First-principles data

In4GeS4 (Pa-3, no. 205), one germanium and one indium atom with their lattice sites swapped, charge: 0 | r2SCAN | formation energy of a close antisite pair: 0.89 eV
HfSiO4 (I4_1/amd, no. 141), P_Si-H_i | PBE0 | (2+/0) transition level above the valence band: 4.63 eV | (0/2−) transition level above the valence band: 6.40 eV
PrHo3S6 (P21/m), interstitial H, in the growth that favours it most | r2SCAN with HSE06 band edges | formation energy with the Fermi level at midgap: 1.07 eV
Zr5Pt2.25Ir0.75 (P6_3/mcm, no. 193), chemically disordered alloy | r2SCAN | alloy mixing energy E_mix: -9.4 meV per atom | Ω (regular solution model): -0.134 eV per shared site | density ρ: 10.87 g/cm3 | unit-cell volume increase over the Vegard value: 0.5 %
Ca2CuFeO3Se (P4/nmm), (001) surface, ending in half a plane of Cu over Se | r2SCAN | atom-projected moment m of the Fe atoms closest to the surface: 3.60 μB
rutile GeO2, V_O center | PBE0 | metastable (2+/+) double donor level above the valence band: 3.14 eV | metastable (+/0) donor level above the valence band: 2.90 eV
SrCaO2 (I4_1/amd, no. 141), (101) facet, SrO-terminated, with CaO beneath | r2SCAN | specific surface energy: 0.97 J/m^2
C, Mn migration by the interstitial mechanism, diamond-cubic, charge 0, unpaired electrons: 1 | RPA+ on r2SCAN's orbitals (remark: If the spin changes on the way, to 3 unpaired electrons, the barrier in r2SCAN could be as low as 1.38 eV; If the spin changes on the way, to 3 unpaired electrons, the barrier in HSE06 could be as low as 0.82 eV) | ΔE_m for three-dimensional migration: 1.90 eV
CaMgB14 (Imma, no. 74), V_Mg center | r2SCAN with HSE06 band edges | zero-phonon line (ZPL) for electron capture at q = 0: 0.96 eV | relaxation energy E_rel (electron capture, initial charge 0): 0.38 eV | average phonon energy ⟨ħω⟩ for electron trapping at a defect of charge 0: 66 meV | lower bound on the Huang–Rhys factor S for electron capture in charge state 0: 5.8 | classical CC-diagram barrier to nonradiative electron trapping by a defect of charge 0: 0.22 eV | peak emission energy E_em for electron capture at charge 0 (if radiative): 0.58 eV
sinoite (Si2N2O), V_Si center | HSE06 (remark: v_Si(-3) may not be converged; v_Si can rearrange into a lower defect) | net magnetic moment of the defect with charge -3: 1 μB
Ca2VN3 (C2/c, no. 15), (010) facet, terminated by 2 Ca, with 2 N beneath, from the bulk band edges | HSE06 | CBM depth below vacuum: 0.38 eV
Al2O3 (Pna21), Ga on Al's site, site 4a at 0.18 0.35 0.2, in the growth that favours it most | r2SCAN with HSE06 band edges | formation energy with the Fermi level at midgap: 0.14 eV